| formula | symmetry | theory | vt (polycrystal) [km/s] | Debye temperature ΘD from the average sound velocity [K] |
|---|---|---|---|---|
| Sn2GeSi | C2 | DFT-PBEsol | 2.612 | 286.1 |